Calculated properties

wurtzite cadmium telluride, (10-10) facet, 4.0 Å film
functional: LDA
conduction band minimum below the vacuum level: 4.05 eV
experiment: CdTe (F-43m): electron affinity = 4.28 eV (p-type)

rhombohedral ordered InP<sub>0.4</sub>As<sub>0.6</sub> (R3m, rhombohedral), (11-20) facet, 6.5 Å film
functional: PBE
conduction band minimum below the vacuum level: 4.40 eV